Computed values

formula & symmetry & system & theory & remark & result \\
\hline
MgZnSe2 & P-4m2 & C_Mg center, chemically ordered alloy & hybrid DFT (HSE06) & a charge may not be stable; the host's gap may be too narrow & charge-state transition level (0/+) referenced to the VBM 1.71 eV; charge-state transition level (0/+) under the CBM 1.23 eV; charge-state transition level (-/0) referenced to the VBM 1.82 eV; charge-state transition level (-/0) under the CBM 1.12 eV \\
elementary step Ta(CH3)2(NH)Cl2(ad) → Ta(CH3)(NH)Cl2(ad) + CH3(ad) on ε-TaN(10-11) terminated by N atoms & - & - & r2SCAN+rVV10//rev-vdW-DF2 & this method puts whole depositions too far uphill & reaction energy with each species adsorbed separately -1.21 eV \\
oxygen vacancy near the interface between HfO2 and Ga-terminated GaAs(001) & - & 1.1 Å into the amorphous HfO2 from interface 2, the lower cation-terminated (001) face of GaAs against HfO2, at a site bonded to 1 Ga + 2 Hf & hybrid DFT (HSE06) & one site in one model; one charge is only metastable; includes a wider rearrangement of the stack; the defect moves or rebonds away from this site; not converged with the cell's size; a lower structure may be missing; this method missed its lab check & defect transition level (+2/+1) above EV of GaAs 3.74 eV; depth of the (+2/+1) level below the GaAs conduction band minimum -2.49 eV; +2/+1 CTL referenced to the VBM of amorphous HfO2 5.93 eV; trap depth below the conduction band of amorphous HfO2, +2/+1 transition -0.38 eV; defect transition level (+2/0) above EV of GaAs 1.99 eV; depth of the (+2/0) level below the GaAs conduction band minimum -0.75 eV \\
amorphous Ga-Zn oxide (Ga:Zn = 5:1) & - & Ga atom (neighbours O at 1.85, 1.85, 1.86 and 1.92 Å; nearest metal Ga at 3.00 Å; 2.15 Å from the defect) at an O vacancy with one H 2.3 Å away (charge 0; as H on metal; the missing O was bonded to 3 Ga; the metals nearest to the vacant site are Ga at 1.8 Å, Ga at 2.0 Å, Ga at 2.2 Å, Ga at 3.1 Å and Zn at 3.4 Å) & LAK on r2SCAN geometries & a learned potential made the glass; this form is never the stable one in HSE06 & s contribution to the local spin moment in the PAW sphere 0.001 electrons; p component of the local spin magnetization in the PAW sphere 0.007 electrons; d contribution to the atomic spin moment inside the PAW sphere 0.008 electrons \\
*BH3 → *BH2 + *H on N(CH3)2*-precovered Mo(110), 4.5 N(CH3)2* nm⁻² & - & simulation cell of 1.12 nm² in the surface plane & optB88-vdW//rev-vdW-DF2 & the same calculation in rev-vdW-DF2 missed its lab check on clean surfaces' barriers; the layer rearranges into a higher form than its reference, and a lower one may exist; any barrier to entering the layer is left out & apparent activation barrier, referenced to the gas-phase reactant -1.96 eV \\
Cl_i in a-In-Ga-Zn-O (In:Ga:Zn = 2:3:1) & - & - & DD-PBE0 & a learned potential made the glass; not checked against measurements; a lower hop is often missed; one hop doesn't show how mobile it is & site-to-site σ of the lowest single-hop barrier, Cl moving in charge state -1 0.55 eV \\
Sc-O bond breaking by H3PO4(aq) in Sc2O3 modeled as a ScF2(H2O)-OSc(OH)2(H2O) cluster & - & microsolvated by 3 extra waters, 1 mol/L etchant, metal binds the entering ligand first & ωB97M-V/SMD//B3LYP-D4 & this method missed its lab check; includes the metal's uptake of water; the metal may hold too few waters; forms with a further bridge, which can be much lower, were left out & Eel(reactant complex) − Eel(separated reactants) -208.7 kJ mol⁻¹; electronic energy of the Sc–O bond-forming first transition state with respect to the separated reactants -201.7 kJ mol⁻¹; electronic energy of the 1st intermediate (target bond intact, non-water ligand added to the metal) minus the sum of the electronic energies of the isolated reactants -252.6 kJ mol⁻¹; electronic energy of TS2 (H transfer) relative to the separated reactants -214.9 kJ mol⁻¹; relative electronic energy of intermediate 2 with the bond uncleaved and a new ligand other than water at the metal center (separated reactants = 0) -223.4 kJ mol⁻¹; electronic energy of TS3 (Sc-O bond cleavage) relative to the separated reactants -211.0 kJ mol⁻¹ \\
cristobalite-like GeSe2 & I-42d & interstitial Mo & r2SCAN+rVV10 & - & QTAIM charge of the Mo atom with the defect in the +3 charge state 1.27 e; QTAIM charge of the Mo atom with the defect in the +2 charge state 1.13 e; QTAIM charge of the Mo atom with the defect in the +1 charge state 1.02 e; QTAIM charge of the Mo atom with the defect in the 0 charge state 0.95 e \\
decomposition of CH2CHCH2* to CH2CHCH* + H* over Al/Rh-terminated RhAl(110) in the presence of coadsorbed AlCl (5.9 nm⁻²) & - & simulation cell of 1.01 nm² in the surface plane & optB88-vdW//rev-vdW-DF2 & the same calculation in rev-vdW-DF2 missed its lab check on clean surfaces' barriers; a lower path, on which other bonds change too, may exist; only an estimate, as no saddle converged & change in transition-state energy from the clean surface, with both energies relative to the gas 1.58 eV \\
AlN & - & Mo_Al center, μ_tot(q = 0) = 3 μB, μ_tot(q = -1) = 4 μB, q = 0 in a metastable atomic configuration & hybrid DFT (HSE06) & - & charge-state transition level (-/0) referenced to the VBM 4.29 eV; charge-state transition level (-/0) under the CBM 1.30 eV \\
BSG dielectric containing four boron atoms per 15 silicon atoms (represented by Si30B8O72) & - & reaction Si-O + NH3 → Si-NH2 + H-O of one molecule with one Si-O bond, at one 1.63 Å bond picked for a low transition state and for a low product, with the attacked Si bonded to 4 O, and the leaving O to 1 B and 1 Si at an angle of 137° to the bond & r2SCAN+rVV10 & barely checked against measurements; the glass is a bond-switching model; probably about 0.2 eV too low, to judge by coupled cluster on molecules & reaction barrier measured from the free molecule and the empty glass 0.27 eV; activation energy relative to the molecule's lowest-energy state next to the bond 0.58 eV \\
γ-InSe (R3m) with As on 6.25% of the Se sites (1.1×10²¹ cm⁻³) & - & bulk layered crystal, periodic array of neutral dopants, site beside 3 In (in its layer's lower half, along z), at the undoped r2SCAN+rVV10 lattice, site symmetry 3m, no spin-orbit coupling & HSE06 on r2SCAN+rVV10 geometries & not checked against measurements; another form is close in energy, and other methods may prefer it & EV − EF (undoped host with the same number of holes in jellium) 0.509 eV \\
amorphous In-Ga oxide (In:Ga = 3:1) & - & Ga atom (bonded to 6 O; 3.65 Å from the defect) at interstitial H (charge -1; as H on metal; nearest metals Ga at 1.7 Å, In at 2.3 Å, Ga at 2.9 Å, Ga at 3.2 Å and In at 3.3 Å) & DFT (r2SCAN) & not checked against measurements; a learned potential made the glass; usually not the lowest form at this charge; without the cell's charged background, about 0.2 eV higher per unit of positive charge; with the core hole its sign may differ & initial-state ΔBE(Ga 1s) vs. the Ga mean in the defect-free film -0.36 eV; initial-state Ga 1s core-level shift (CLS) from the same atom's binding energy in the pristine structure -0.08 eV \\
H–P bond cleavage in adsorbed PH on Cu(111), leaving H* and P* & - & - & RPBE//rev-vdW-DF2 & not checked against measurements & reaction energy with each species adsorbed separately -0.05 eV \\
reaction Ir(EtCp)(chd)* → Ir(chd)* + (EtCp)* on Ir(211) precovered with 1.6 (EtCp) per nm² & - & 1.82 nm² cell, chd: 1,3-cyclohexadiene & harmonic transition-state theory on rev-vdW-DF2 & this method missed its lab check on clean surfaces' barriers; the barrier may be far too high, as the path may not begin at the reactant's lowest pose; may be too fast, as any rise to the separated fragments isn't counted & log10 of the reactive sticking coefficient at 300 °C, neglecting site blocking by the layer 0.0 \\
In-Zn-O in the amorphous phase (In:Zn at. ratio 2:1) & - & Zn atom (bonded to 4 O at 1.91 to 2.22 Å), pristine structure from quench run 3 & DFT (r2SCAN) & such values missed their lab check; a learned potential made the glass & zinc-67 quadrupolar coupling C_Q 30.8 MHz; quadrupolar asymmetry 0.59 \\
thermal MoSi2 ALD on Si-terminated hexagonal MoSi2(10-11) using a Mo(CO)6/SiH3CH3 pulse sequence & - & doses: 10 Pa for 2 s then 100 Pa for 10 s, with 5 s purges & a mean-field microkinetic model on rev-vdW-DF2 (worse than guessing on published processes) & this model missed its lab check; the model has no sink for the precursor's carbon, so any that stays limits growth; saturation is unsure, as dense layers rebuild the surface; no growth of MoSi2, with solid SiC favoured; that may be false, as this functional puts deposition too far uphill & net Mo GPC at 100 °C 0.00 atoms/nm²; net Si GPC at 100 °C 0.00 atoms/nm²; net Mo GPC at 200 °C 0.00 atoms/nm²; net Si GPC at 200 °C 0.00 atoms/nm² \\
near-interfacial H_i defect in an a-Al2O3/a-Si3N4 stack & - & z = 2.4 Å into a-Si3N4 (z = 0 at interface 2), nearest bonded atoms 1 N at q = +1 and 1 Si at q = -1 & hybrid DFT (HSE06) & one site in one model & total spin moment in charge state -1 0.00 Bohr magnetons; length of the shortest bond formed by the H atom, with Si, charge state -1 1.443 angstrom; net atomic charge on the H atom from IAO population analysis, charge state -1 -0.12 e \\
Ga-Zn-O in the amorphous phase (Ga:Zn at. ratio 1:1) & - & Zn atom (bonded to 4 O at 1.91 to 2.04 Å), pristine structure from quench run 8 & DFT (r2SCAN) & such values missed their lab check; a learned potential made the glass & zinc-67 quadrupolar coupling C_Q 21.5 MHz; quadrupolar asymmetry 0.29 \\
GaN & - & F_N–Mn_Ga center, most stable configuration of each charge state & DD-r2SCAN & not checked against measurements & relaxation volume in charge state -1 with the Fermi level at the valence band maximum 8.2 Å^3; relaxation volume for q = -1, EF at the CBM 2.2 Å^3; dE_f/dε_∥ ((001) biaxial strain, tension positive, charge state -1, EF = E_VBM) -39 meV/%; strain derivative of the defect formation energy for uniaxial stress along [100] (tensile strain positive), charge state -1, EF at the VBM, minimum over defect orientations -31 meV/%; upper limit over orientations of the formation energy vs. tensile strain slope, uniaxial stress along [100], charge -1, Fermi energy at the valence band edge 19 meV/% \\
thermal ALD of NiAl on Al-terminated NiAl(100) from Ni(tmeda)Cl2, then AlCl3, then H2 & - & doses: 10 Pa for 2 s then 100 Pa for 10 s then 100 Pa for 10 s, with 5 s purges, tmeda: tetramethylethylenediamine & a mean-field microkinetic model on rev-vdW-DF2 (worse than guessing on published processes) & this model missed its lab check; growth from the precursor alone may be false; the precursor already loosens a ligand as it lands; the model has no sink for the precursor's carbon, so any that stays limits growth; self-limited growth, off the film's composition & net Al GPC at 200 °C 0.0091 atoms/nm²; net Ni GPC at 200 °C 0.34 atoms/nm²; net Al GPC at 300 °C 0.20 atoms/nm²; net Ni GPC at 300 °C 0.56 atoms/nm²; net Al GPC at 400 °C 1.3 atoms/nm²; net Ni GPC at 400 °C 5.3 atoms/nm² \\
TiSi2 & Fddd & Cr randomly substituted for Ti, 11.9 per 100 lattice sites, i.e. 36% of the Ti sublattice, ferromagnetic initialization & LDA on PBEsol geometries & - & average magnitude of the atomic magnetic moments 0.00 Bohr magnetons; largest local magnetic moment magnitude 0.01 Bohr magnetons \\
H-terminated Si(110) (apart from the reaction site) & - & loss peak (mostly the antisymmetric deformation of CH3 bonded to Ge) in the infrared difference spectrum (after less before, reacting groups only, field normal to the surface, 20 cm-1 line width) of the step CH3* + H* → CH4(g) (at two bonded surface atoms (Ge-CH3 and Ge-H)), lateral cell size 1.3 nm² & r2SCAN+rVV10 & the product may have lower forms & harmonic vibrational wavenumber ν̃ 1437 cm-1 \\
a-HfO2/a-In3GaZn2O8 stack & - & O atom (bonded to 3 Hf at 2.13 to 2.23 Å; 2.4 Å from the defect's centre; 2.5 Å into the amorphous HfO2 from the interface) at an O vacancy (charge 0; 0.4 Å into the amorphous HfO2 from the interface) in a stack & hybrid DFT (HSE06) & one small model of the interface & net charge on O from ground-state IAO population analysis -0.83 e \\